Hf$_{0.5}$Zr$_{0.5}$O$_2$ in the polar orthorhombic Pca2_1 structure with Gd replacing 6.25% and Sc replacing 6.25% of the cations, charge-balanced by vacancies on 3.12% of the O sites, stress-free, one quasi-random Hf14Zr14Gd2Sc2O62 cell, uniform polarization reversal with the polar and spacer layers swapping roles; DFT-PBEsol (remark: the same calculation in r2SCAN+rVV10 missed its lab check; the polar phase is strongly distorted; real films switch at far lower fields); forward intrinsic coercive field (maximum-slope estimate from the switching path): 5.6 MV/cm; intrinsic E$_c$ from the steepest slope of the path (backward): 1.0 MV/cm
polar orthorhombic (Pca21) HfO2 with Al on 6.25% of the cation sites and Nb on 6.25% of the cation sites, stress-free, one quasi-random Hf28Al2Nb2O64 cell, uniform polarization reversal with oxygen crossing the cation planes, through Pbcm; DFT-r2SCAN (remark: the same calculation in r2SCAN+rVV10 missed its lab check; real films switch at far lower fields); forward intrinsic coercive field (maximum-slope estimate from the switching path): 17.2 MV/cm; intrinsic E$_c$ from the steepest slope of the path (backward): 17.6 MV/cm
polar orthorhombic (Pca21) HfO2 with uncompensated vacancies on 3.12% of the O sites, (111) film at -2% biaxial strain, Hf32O62 cell, uniform polarization reversal with the polar and spacer layers swapping roles; DFT (LDA) (remark: the same calculation in r2SCAN+rVV10 missed its lab check; real films switch at far lower fields); forward intrinsic coercive field (maximum-slope estimate from the switching path): 16.7 MV/cm; intrinsic E$_c$ from the steepest slope of the path (backward): 12.4 MV/cm
polar orthorhombic Hf$_{0.5}$Zr$_{0.5}$O$_2$ (space group 29) with cation-site Zn at 6.25% and compensating O vacancies on 3.12% of the O sublattice, stress-free, one quasi-random Hf15Zr15Zn2O62 cell, uniform polarization reversal with oxygen crossing the cation planes, through Pbcm; r2SCAN+rVV10 (remark: this method missed its lab check; real films switch at far lower fields); forward intrinsic coercive field (maximum-slope estimate from the switching path): 20.4 MV/cm; intrinsic E$_c$ from the steepest slope of the path (backward): 13.5 MV/cm
polar orthorhombic ZrO$_2$ (space group 29) with cation-site Ca at 3.12% and compensating O vacancies on 1.56% of the O sublattice, (001) film at -3% biaxial strain, one quasi-random Zr31CaO63 cell, uniform polarization reversal with the polar and spacer layers swapping roles; DFT-r2SCAN (remark: the same calculation in r2SCAN+rVV10 missed its lab check; real films switch at far lower fields); forward intrinsic coercive field (maximum-slope estimate from the switching path): 9.1 MV/cm; intrinsic E$_c$ from the steepest slope of the path (backward): 7.1 MV/cm
wurtzite AlN alloyed with B at 8.33% of the cation sites, (0001) film at +1% biaxial strain, one quasi-random Al44B4N48 cell, uniform polarization reversal through the layered hexagonal structure; DFT-PBEsol (remark: the same calculation in r2SCAN+rVV10 missed its lab check; real films switch at far lower fields); forward intrinsic coercive field (maximum-slope estimate from the switching path): 30.1 MV/cm; intrinsic E$_c$ from the steepest slope of the path (backward): 30.1 MV/cm
ZrO$_2$ in space group Pca2₁ (No. 29), (001) film at -1% biaxial strain, uniform polarization reversal with oxygen crossing the cation planes, through Pbcm; r2SCAN+rVV10 (remark: this method missed its lab check; real films switch at far lower fields); forward intrinsic coercive field (maximum-slope estimate from the switching path): 14.0 MV/cm; intrinsic E$_c$ from the steepest slope of the path (backward): 14.0 MV/cm
polar orthorhombic HfO$_2$ (space group 29) with cation-site Mg at 3.12% and compensating O vacancies on 1.56% of the O sublattice, (001) film at 0% biaxial strain, one quasi-random Hf31MgO63 cell, uniform polarization reversal with oxygen crossing the cation planes, through Pbcm; DFT-PBEsol (remark: the same calculation in r2SCAN+rVV10 missed its lab check; real films switch at far lower fields); forward intrinsic coercive field (maximum-slope estimate from the switching path): 17.7 MV/cm; intrinsic E$_c$ from the steepest slope of the path (backward): 17.7 MV/cm